[GGA-PBEsol] Fe4Pd5 in I4/mmm: volume = 13 Å³/atom
[mBEEF] Zr3NbFe4P4 in Pm: volume = 13 Å³/atom